{"compound": "Mn-Fe-Ni compound MnFe2Ni9", "space_group": "P4/mmm", "system": "(001)-plane biaxial strain: +1.6%, cell clamped out of plane", "method": "PBEsol", "computed band gap [eV]": 0.0}
{"compound": "MgSnO2", "space_group": "Pm", "method": "optB88-vdW", "directionally averaged hole effective mass (harmonic mean) [m_0]": 2.018}
{"compound": "silicon carbide", "space_group": "I-4m2", "system": "ε_biax = +1% in the (001) plane", "method": "Tersoff (force field)", "energy difference ΔE with respect to the unstrained lattice [meV per atom]": 1.931, "mean in-plane stress σ∥ (positive = tensile) [GPa]": 2.884}
{"compound": "TaS2", "space_group": "R-3m", "method": "PBE+D3(BJ)", "ρλ perpendicular to the c-axis [10⁻¹⁶ Ω m²]": 9.461, "ρλ figure of merit for c-axis transport [10⁻¹⁶ Ω m²]": 91.61}
{"compound": "Sr2HfTiO6 (strontium hafnium titanium oxide)", "space_group": "Amm2", "system": "+3.6% [001]/[100] shear strain", "method": "PBE", "energy difference ΔE with respect to the unstrained lattice [meV per atom]": 4.241, "σ_shear [GPa]": 2.814}
{"compound": "Ga3P2As", "space_group": "I-4m2", "method": "SevenNet-l3i5 (machine-learned potential)", "formation enthalpy [eV/atom]": -0.4}
{"compound": "Hf2TaSe6", "system": "sheet", "method": "r²SCAN+rVV10", "WF [eV]": 5.0}
{"compound": "GeZr3O8", "space_group": "C222", "method": "PBEsol", "remark": "doubtful", "directionally averaged hole effective mass (harmonic mean) [m_0]": 4.707}
{"compound": "HfZr4O10 (hafnium zirconium oxide)", "space_group": "I4/m", "method": "r²SCAN", "effective mass of electrons [m_0]": 0.90}
{"compound": "Cu2CdTiTe4 (copper cadmium titanium telluride)", "space_group": "I-42m", "method": "PBE", "remark": "doubtful", "effective mass of electrons [m_0]": 0.76}
{"compound": "Cs2CuF6 (cesium copper fluoride)", "space_group": "Fm-3m", "method": "vdW-DF-cx", "net magnetization [Bohr magnetons per atom]": 0.1}
{"compound": "α-titanium", "space_group": "P63/mmc", "system": "ε_biax = +1.5% in the (0001) plane", "method": "PET-MAD-S 1.6 (machine-learned potential)", "min. optical phonon freq. at Γ (imag. as negative) [cm-1]": 113.3}
{"compound": "CaTi2SnO6 (calcium titanium tin oxide)", "space_group": "Fm-3m", "method": "SevenNet-0 (machine-learned potential)", "formation enthalpy [eV/atom]": -2.7}
{"compound": "Au-Cu-Sn compound Au3CuSn4", "space_group": "P2/m", "system": "uniaxial strain ∥ [001]: -1.5%", "method": "r²SCAN", "volume [Å^3/atom]": 22}
{"compound": "CuGaSTe", "space_group": "R3m", "system": "uniaxial strain ∥ [0001]: +2%", "method": "PBEsol", "min. optical phonon freq. at Γ (imag. as negative) [cm-1]": 50.24}
{"compound": "GeSiN2O", "space_group": "Cm", "system": "ε_biax = -1.5% in the (001) plane", "method": "HSE06@PBE", "computed band gap [eV]": 5.4}
{"compound": "YScAlN3 (yttrium scandium aluminum nitride)", "space_group": "I4mm", "method": "PBEsol", "lattice parameter along the a axis [Å]": 3.233, "lattice constant c [Å]": 13.38, "mass density [g/cm³]": 4.818, "average nearest-neighbor distance ⟨dNN⟩ [Å]": 2.061}
{"compound": "La4Zr3O12 (lanthanum zirconium oxide)", "space_group": "R-3", "system": "ε_biax = +0.8% in the (10-10) plane", "method": "PET-MAD-S 1.6 (machine-learned potential)", "energy difference ΔE with respect to the unstrained lattice [meV per atom]": 1.209, "mean in-plane stress σ∥ (positive = tensile) [GPa]": 1.749}
{"compound": "GaAlN2", "space_group": "Cm", "system": "Cm order with 44% unlike pairs", "method": "r²SCAN", "remark": "doubtful: it includes the strain energy of another functional's geometry", "formation enthalpy [eV/atom]": -1.1}
{"compound": "HfZr2TiSi4 (hafnium zirconium titanium silicide)", "space_group": "Pm", "method": "PET-OMAD-S (machine-learned potential)", "volume [Å^3/atom]": 16}
{"compound": "SnReS4 (tin rhenium sulfide)", "space_group": "P-6m2", "system": "uniaxial strain ∥ [1-100]: -3%", "method": "PBE+D3(BJ)", "lattice parameter along the a axis [Å]": 3.352, "lattice constant c [Å]": 11.68, "mass density [g/cm³]": 6.185, "average nearest-neighbor distance ⟨dNN⟩ [Å]": 2.474, "shortest Sn–X distance (X in the first shell) [Å]": 2.547, "largest Sn–ligand distance in the first coordination shell [Å]": 2.566}
{"compound": "Bi3SbS3Te3", "system": "ultrathin sheet, in-plane εxx = εyy = +1%", "method": "PBE", "remark": "doubtful", "directionally averaged hole effective mass (harmonic mean) [m_0]": 1.259}
{"compound": "CoNi3B2 (cobalt nickel boride)", "space_group": "Fmm2", "system": "uniaxial strain ∥ [001]: +1%", "method": "PET-OMat-S (machine-learned potential)", "energy difference ΔE with respect to the unstrained lattice [meV per atom]": 0.835, "uniaxial stress (+ tensile, − compressive) [GPa]": 3.127}
{"compound": "PtPdNi2", "space_group": "I-4m2", "method": "PET-OMat-S (machine-learned potential)", "elastic constant C44 [GPa]": 86.71, "νH": 0.348, "longitudinal sound velocity vl (polycrystalline) [km/s]": 4.641, "polycrystalline shear wave velocity [km/s]": 2.241, "elastic-constant Debye temperature TD [K]": 316.8}
{"compound": "HfSi3C4", "space_group": "P3m1", "method": "r²SCAN", "computed min. direct gap [eV]": 1.612}
{"compound": "HfZr2TiO8", "space_group": "I-42m", "system": "+1.5% uniaxial strain along [110]", "method": "PET-MAD-S 1.6 (machine-learned potential)", "volume [Å^3/atom]": 11}
{"compound": "Bi2IrCoO6 (bismuth iridium cobalt oxide)", "space_group": "P4mm", "method": "LDA", "net magnetization [Bohr magnetons per atom]": 0.2}
{"compound": "EuBi3", "space_group": "P4/mmm", "system": "on the lattice of EuSn3", "method": "PBEsol", "average nearest-neighbor distance ⟨dNN⟩ [Å]": 3.309, "average distance from the Bi site to its 12 nearest neighbors [Å]": 3.310}
{"compound": "PbRu2TiO6 (lead ruthenium titanium oxide)", "space_group": "R3", "method": "CHGNet 0.3.0 (machine-learned potential)", "shear modulus (VRH average) [GPa]": 23.02, "Young's modulus E in the Hill approximation [GPa]": 65.52, "elastic constant C11 [GPa]": 209.8, "elastic constant C12 [GPa]": 156.7, "elastic constant C13 [GPa]": 121.5, "elastic constant C33 [GPa]": 135.4}
{"compound": "KBiO2", "space_group": "R-3m", "system": "on the lattice of RbBiO2", "method": "PBEsol", "computed min. direct gap [eV]": 1.663}
{"compound": "GeSi3", "space_group": "P-4m2", "method": "PBEsol", "bulk modulus B0 [GPa]": 88}
{"compound": "Hf2ZrGeSi2N8", "space_group": "C2", "system": "uniaxial strain ∥ [010]: +1%", "method": "PBEsol", "lattice parameter along the a axis [Å]": 9.322, "b-axis lattice constant [Å]": 7.482, "lattice constant c [Å]": 6.582, "mass density [g/cm³]": 6.853, "average nearest-neighbor distance ⟨dNN⟩ [Å]": 1.810, "shortest Si–X distance (X in the first shell) [Å]": 1.710}